Calculated properties

| crystal | system | functional | remark | result |
|---|---|---|---|---|
| F-for-O substitution in amorphous In-Ga oxide with 3 In to every 1 Ga | n-type limit (EF at the CBM), chemical potentials set by ½F2 and ½O2, original first shell of the O site: Ga at 1.93 Å, In at 2.14, 2.16 and 2.27 Å | DD-PBE0 | a learned potential made the glass; not checked against measurements; one site in one model | formation energy in charge state +1 -0.51 eV; formation energy in charge state -1 1.26 eV |
| Co(CH3N(CH2)CH2CH2N(CH3)CH3)Cl2* on Al–Co-terminated CoAl(110) | - | rev-vdW-DF2 | this method missed its lab check | formation energy with Co(s), CH4(g), NH3(g), HCl(g) and H2(g) as reference species 3.24 eV |
| (O2)_i in a-In2O3 | cavity-adjacent site, triplet η¹-O2 on In when q = 0, r(In–O) = 2.50 Å, terminal O not metal-coordinated, EC − EF = 0, relative to O2(g) | hybrid DFT (HSE06) | a learned potential made the glass; not checked against measurements, and a related check on crystals missed; without dispersion; one site in one model | formation energy in charge state 0 1.33 eV; formation energy in charge state -1 0.26 eV |
| BCl on the (211) surface of rhodium | - | r2SCAN+rVV10//rev-vdW-DF2 | the same calculation in rev-vdW-DF2 missed its lab check; the slab's lower magnetic state isn't used | formation energy taking BH3(g), HCl(g) and H2(g) as reference states -3.42 eV |